Calculated properties

TASK on r²SCAN+rVV10 geometries gives the bottom Mo(110) / wurtzite Al0.67Sc0.33N (0001) / top W(110) capacitor at short circuit (8 cation planes thick, ordered alloy with zigzag chains of the rarer cation, bcc Mo and bcc W strained to fit the film, abrupt single-domain model, at the bottom electrode) (remark: the same calculation in r2SCAN+rVV10 missed its lab check; includes any change in the interface's bonding) a change in electron barrier height on polarisation reversal (pointing away from the electrode minus towards it) of -0.34 eV.
spin-polarized r²SCAN+rVV10 on geometries relaxed without spin predicts that a zero-bias junction of FE Hf0.5Zr0.5O2(001) (Pca2_1) with O-terminated IrO2(100) on both sides (8 cation planes thick, ordered alloy, rutile IrO2 strained to fit the film, abrupt single-domain model, polarization counted from cubic fluorite, with 1/2 N added for each outermost cation at its top interface, at the top electrode) (remark: the same calculation in r2SCAN+rVV10 missed its lab check; an electrode reconstructed; includes any change in the interface's bonding) has a change in electron barrier height on polarisation reversal (pointing away from the electrode minus towards it) of 0.25 eV.
RPBE on r²SCAN+rVV10 geometries predicts that an MFM capacitor at 0 V (ferroelectric: Pca21 Hf0.5Zr0.5O2 (111), both electrodes: Pt (111)) (6 cation planes thick, ordered alloy, fcc Pt strained to fit the film, abrupt single-domain model, polarization counted from cubic fluorite, with La in place of all the outermost cations and 1/2 O removed for each outermost cation at its top interface, at the top electrode) (remark: the same calculation in r2SCAN+rVV10 missed its lab check; an electrode reconstructed; includes any change in the interface's bonding) has a change in electron barrier height on polarisation reversal (pointing away from the electrode minus towards it) of 0.36 eV.
TASK on r²SCAN+rVV10 geometries predicts that a shorted capacitor of tetragonal (P4mm) PbZr0.5Ti0.5O3 (001) between Ru(0001) electrodes (11 cation planes thick, ending in (Zr,Ti)O2, ordered alloy, hcp Ru strained to fit the film, abrupt single-domain model) (remark: the same calculation in r2SCAN+rVV10 missed its lab check; includes any change in the interface's bonding) has a change in electron barrier height on polarisation reversal (pointing away from the electrode minus towards it) of 0.35 eV.
LDA on r²SCAN+rVV10 geometries predicts that a shorted capacitor of wurtzite Al0.67Sc0.33N (0001) between Mo(110) electrodes (8 cation planes thick, ordered alloy with zigzag chains of the rarer cation, at -2% biaxial strain, bcc Mo strained to fit the film, abrupt single-domain model) (remark: the same calculation in r2SCAN+rVV10 missed its lab check; the electrode is strained by up to 6.3%; includes any change in the interface's bonding) has a change in electron barrier height on polarisation reversal (pointing away from the electrode minus towards it) of -0.58 eV.
RPBE on r²SCAN+rVV10 geometries predicts that a wurtzite AlN(0001) film sandwiched between two Nb(111) electrodes under short-circuit boundary conditions (8 cation layers thick, bcc Nb strained to match the film, abrupt interfaces, single domain) (remark: the same calculation in r2SCAN+rVV10 missed its lab check; an electrode reconstructed; includes any change in the interface's bonding) has a change in electron barrier height on polarisation reversal (pointing away from the electrode minus towards it) of -0.20 eV.
LDA on r²SCAN+rVV10 geometries predicts that a zero-bias junction of FE ZrO2(001) (Pca2_1) with Ti-terminated TiN(111) on both sides (8 cation planes thick, rock-salt TiN strained to fit the film, abrupt single-domain model, polarization counted from cubic fluorite, with 1/2 F added for each outermost cation at its top interface, at the top electrode) (remark: the same calculation in r2SCAN+rVV10 missed its lab check; a band edge is near the Fermi level in r2SCAN+rVV10, so carriers may spill into the film; electrons in the film probably pin an interface's barrier; includes any change in the interface's bonding) has a change in electron barrier height on polarisation reversal (pointing away from the electrode minus towards it) of -0.08 eV.
PBEsol with a finer k-mesh on r²SCAN+rVV10 geometries gives a shorted capacitor of polar (Pca21) HfO2 (111) between Co(0001) electrodes (6 cation planes thick, hcp Co strained to fit the film, abrupt single-domain model, polarization counted from cubic fluorite) (remark: the same calculation in r2SCAN+rVV10 missed its lab check; an electrode reconstructed; includes any change in the interface's bonding) a change in electron barrier height on polarisation reversal (pointing away from the electrode minus towards it) of -0.10 eV.
LDA on r²SCAN+rVV10 geometries gives a zero-bias (short-circuit) FE-Hf0.5Zr0.5O2(001) (Pca2_1) capacitor with two LaO-terminated LaNiO3(001) contacts (8 cation planes thick, ordered alloy, cubic perovskite LaNiO3 strained to fit the film, abrupt single-domain model, polarization counted from cubic fluorite) (remark: the same calculation in r2SCAN+rVV10 missed its lab check; the electrode is strained by up to 6.2%; an electrode reconstructed; includes any change in the interface's bonding) a change in electron barrier height on polarisation reversal (pointing away from the electrode minus towards it) of 0.38 eV.
RPBE on r²SCAN+rVV10 geometries predicts that a shorted capacitor of wurtzite Al0.86B0.14N (0001) between V-ended VN(111) electrodes (8 cation planes thick, ordered alloy with zigzag chains of the rarer cation, rock-salt VN strained to fit the film, single domain) (remark: the same calculation in r2SCAN+rVV10 missed its lab check; an interface reacted; sensitive to spin; includes any change in the interface's bonding) has a change in electron barrier height on polarisation reversal (pointing away from the electrode minus towards it) of -0.23 eV.
r²SCAN+rVV10 gives a shorted capacitor of polar (Pca21) Hf0.5Zr0.5O2 (001) on Ti-ended TiN(111) and under Ir(111) (8 cation planes thick, ordered alloy, rock-salt TiN and fcc Ir strained to fit the film, abrupt single-domain model, polarization counted from cubic fluorite, at the top electrode) (remark: this method missed its lab check; the top electrode is strained by up to 6.9%; includes any change in the interface's bonding) a change in electron barrier height on polarisation reversal (pointing away from the electrode minus towards it) of -0.84 eV and an eff. screening length of -0.070 angstrom.
PBEsol with a finer k-mesh on r²SCAN+rVV10 geometries predicts that a shorted capacitor of polar (Pca21) ZrO2 (001) between Zr-ended ZrB2(0001) electrodes (8 cation planes thick, AlB2-type ZrB2 strained to fit the film, abrupt single-domain model, polarization counted from cubic fluorite) (remark: the same calculation in r2SCAN+rVV10 missed its lab check; includes any change in the interface's bonding) has a change in electron barrier height on polarisation reversal (pointing away from the electrode minus towards it) of 0.40 eV.
TASK on r²SCAN+rVV10 geometries gives a shorted capacitor of wurtzite Al0.67Sc0.33N (0001) on Mo(110) and under Ru(0001) (8 cation planes thick, ordered alloy with zigzag chains of the rarer cation, bcc Mo and hcp Ru strained to fit the film, abrupt single-domain model, at the top electrode) (remark: the same calculation in r2SCAN+rVV10 missed its lab check; includes any change in the interface's bonding) a change in electron barrier height on polarisation reversal (pointing away from the electrode minus towards it) of -0.02 eV.